r²SCAN gives the Zn2SiSe4(211) surface (I-42m, No. 121) a surface energy σ of 0.44 J/m2.
r²SCAN predicts that the (110) face of calcium zirconium oxide Ca2ZrO4 (Pbam, No. 55) has a surface energy σ of 1.27 J/m2.
r²SCAN gives the C14 YMg2(11-21) surface a surface energy σ of 1.03 J/m2.
r²SCAN predicts that the (021) surface of Pb15TiO17 (Pmm2) (remark: may be polar) has a surface energy σ of 0.35 J/m2.
r²SCAN+rVV10 predicts that the (2-1-16) face of HgSiF6 (mercury(II) hexafluorosilicate) (R-3, No. 148) (remark: perhaps lowered by a distortion) has a surface energy σ of 0.55 J/m2.
r²SCAN+rVV10 gives the C2HN7O6(13-1) surface (P2_1/c, No. 14) a surface energy σ of 0.17 J/m2.
r²SCAN+rVV10 predicts that the (001) face of yttrium indium oxide Y7In3O2 (I4/mmm, No. 139) has a surface energy σ of 0.86 J/m2.
r²SCAN gives the La17Sc6SbO36(001) surface (P1, No. 1) (remark: may be polar) a surface energy σ of 1.17 J/m2.
r²SCAN predicts that the intermetallic NbSn(110) surface (P2_13, No. 198) has a surface energy σ of 1.38 J/m2.
r²SCAN predicts that the (221) face of terbium magnesium germanide Tb2MgGe2 (P4/mbm, No. 127) has a surface energy σ of 1.34 J/m2.
r²SCAN predicts that the Al2SiTe(120) surface (Pna2_1, No. 33) has a surface energy σ of 0.65 J/m2.
r²SCAN predicts that the (11-2) face of rubidium niobium chloride Rb2Nb3Cl9 (C2/m, No. 12) has a surface energy σ of 0.14 J/m2.
r²SCAN+rVV10 predicts that the (0001) surface of Sc2Fe3Ru (P63/mmc) has a surface energy σ of 2.58 J/m2.
r²SCAN predicts that the (001) surface of YWB4 (Immm) has a surface energy σ of 1.58 J/m2.
r²SCAN predicts that the (331) surface of beta-LiAl (Fd-3m) has a surface energy σ of 0.79 J/m2.
PBEsol predicts that the intermetallic ScHf(10-12) surface (P-6m2, No. 187) has a surface energy σ of 1.71 J/m2.
r²SCAN gives the (001) surface of Cu4Mo5O17 (P-1) a surface energy σ of 0.42 J/m2.
r²SCAN predicts that the (1-10) surface of BaGa2GeS6 (P1) has a surface energy σ of 0.51 J/m2.
r²SCAN predicts that the (10-10) surface of LaIr3Ga2 (P6/mmm) has a surface energy σ of 1.86 J/m2.
r²SCAN predicts that the L12 Pt3Pb(221) surface has a surface energy σ of 1.13 J/m2.
r²SCAN gives the (11-21) surface of La5Pb3C (P63/mcm) a surface energy σ of 0.79 J/m2.
r²SCAN+rVV10 gives the (100) face of manganese vanadium oxide Mn2VO5 (C2/c, No. 15) a surface energy σ of 0.89 J/m2.
r²SCAN predicts that the intermetallic Ti2RhAl(112) surface (I4/mmm, No. 139) has a surface energy σ of 1.82 J/m2.
r²SCAN+rVV10 gives the (100) face of yttrium oxide Y4O (C2/c, No. 15) a surface energy σ of 0.96 J/m2.